Crystal, Symmetry, Case, lab value, Theory, Remark, Result
LaAsO3, #11, -, -, r2SCAN+rVV10, -, calculated band gap 3.15 eV
PtBe11Se12(6 1 0) slab, #53, -, -, r2SCAN, perhaps lowered by a distortion, surface energy per unit area 0.17 J m⁻²
RuSi, I4/mmm, -, -, r2SCAN, -, incompressibility 242 GPa
Pb2BaAs2, #166, -, -, rev-vdW-DF2, -, volume 32.1 Å3/atom
Zn2Ru4Si3, #166, -, -, r2SCAN, -, volume 13.7 Å3/atom
Hf2N2Po, #139, -, -, r2SCAN, -, G-modulus 43 GPa; Young's modulus E 113 GPa
Al7C3N3, P63mc, -, -, r2SCAN, -, magnetic moment 0.00 μB per atom
Ba7SrPb6Ti2O24, R32, -, -, HSE06, -, formation energy from the elements -2.05 eV atom⁻¹
ScBO, #166, -, -, r2SCAN+rVV10, -, volume 10.8 Å3/atom
MgBaTe2, #62, -, -, r2SCAN+rVV10, -, formation energy from the elements -1.55 eV atom⁻¹
CaHg2Cd2O5HCl, #12, -, -, HSE06+D3, -, formation energy from the elements -1.24 eV atom⁻¹
Sc2Zn8Mg29O40, #25, -, -, r2SCAN, -, magnetic moment 0.00 μB per atom
Nd4Sr3O9, #12, -, -, r2SCANh, -, density ρ 6.14 g/cc
TiO2-II, Pbcn, -, "density 4.37 g/cm³ (srilankite); TiO2 (anatase, I41/amd): smallest direct gap 3.5 eV", HSE06, -, calculated direct band gap 4.30 eV; density ρ 4.37 g/cc; E_compound − E_competing phases 29 meV per atom
Ir3Ni7, #12, H_i defect, -, r2SCAN, -, binding energy (BE) of one additional H atom -0.26 eV; partial atomic volume of a single added H atom 2.4 Å³; difference in total cell magnetic moment (with minus without one interstitial H atom) -0.46 μ_B; net magnetic moment reduction caused by one added H atom 0.46 μ_B
La2CaO2F4, #139, -, -, r2SCAN+rVV10, -, volume 15.2 Å3/atom
Ir8Pb3Sr9O36, #155, -, -, HSE06, the magnetic order is undecided, largest site-resolved magnetic moment 1.10 μ_B; saturation magnetization 0.00 T; energy by which FM order is favored over the best competing order -70 meV per magnetic atom
CuLiNaRbTe2(1 1 4) slab, #99, -, -, r2SCAN+rVV10, from the mean of two faces 0.3 eV apart; a learned potential puts a cut that couldn't be used 0.14 J/m² lower, electron affinity at the semilocal level 2.00 eV; ionization energy (IE) calculated with a semilocal XC functional 3.14 eV
GdCsI4, #57, -, -, "PBEsol, at the ground state's structure", -, estimated EC − E_5d(Ce³⁺) 0.64 eV
CuNaO2, #63, -, -, r2SCAN, -, calculated direct band gap 1.24 eV
MnCu2GeSe4, #31, -, -, HSE06, -, magnetic moment 0.00 μB per atom
Nb2Na4S11, #5, -, -, r2SCAN, -, G-modulus 4 GPa; Young's modulus E 11 GPa
Lu2Se3(0001) slab, #167, -, -, the study of adsorption in HSE06 (starting from r2SCAN's structures), -, S adsorption energy (HSE06) 1.36 eV
Pt2B, #164, -, -, r2SCAN+D4, -, magnetic moment 0.00 μB per atom